DFT results

Task: estimate the HSE06 result for Rh2CoAl3 (space group P4/mmm).
Answer: elastic constant C13 127.9 GPa, elastic constant C33 235.3 GPa, elastic constant C44 127.7 GPa, largest spin moment on one atom 1.322 μB, Poisson's ratio (Hill average) 0.244 and longitudinal speed of sound in a polycrystal 6.613 km/s

Q: What does r2SCAN give for CrNbWN3 (space group P3m1, #156) (remark: not the ground state; doubtful)?
A: The lowest optical phonon at the zone centre (negative if imaginary) is 128.3 cm⁻¹.

Q: What does r2SCAN give for ZrTiPdPtSi2 (space group I212121, #24)?
A: The hole mass (harmonic mean over directions) is 0.640 m_e, the highest zone-centre vibration of the computed cell is 346.4 cm⁻¹ and the energy of mixing from ZrTiPt2Si2 and ZrTiPd2Si2 in the P-4m2 structure is 0.636 meV/atom.

Q: What does HSE06 give for CuGePSe (space group R3m, #160) (keeping the CuGePS lattice)?
A: The lowest optical phonon at the zone centre (negative if imaginary) is 51.35 cm⁻¹.